Computed values

## Ag2PbGeTe4 (Ama2)
PBEsol results
remark: doubtful: the gap is so narrow that the bands may be inverted
electron effective mass: 0.28 m_e

## ordered Hf0.25Zr0.75S2 (P1), uniaxial [100] strain of -2.4%, laterally clamped
PBE results
electron effective mass: 0.62 m_e